Task: estimate the rev-vdW-DF2//r²SCAN+rVV10 result for the reaction Si2H5* → SiH2* + SiH3* (decomposition of an adsorbed fragment; the group's SiH3 moves to a surface Ge atom that is bonded to its site, and its Si atom bonds to a surface Ge atom that is bonded to its site) at neighbouring atoms of two dimers in one row (Ge-Si2H5 and Ge-H) on Ge(001)-(2×1) with no spectator adsorbates around the reaction site (2.56 nm² cell) (remark: not checked against measurements; a state with two lone dangling bonds may have a lower, spin-polarized form).
Answer: ΔE_rxn 0.05 eV

Q: What does HSE06-D3(BJ)//r²SCAN+rVV10 with a CCSD(T) cluster correction give for the etch step (*O)SiF3 + HF(g) + H2O(g) → *OH + H2O(g) + SiF4(g) (HF breaking the last Si-O back bond, with H2O as the proton's relay; once the site has reacted with 2 HF) on α-cristobalite SiO₂(101) with 4.9 NH₂ per nm² (1.63 nm² cell) (remark: not checked against measurements; the surface is metastable, as it has a lower form)?
A: The energy of reaction for infinitely separated reactants and products is 0.17 eV and the ΔE_rxn from isolated reactants to adsorbed products (before desorption) is -0.64 eV.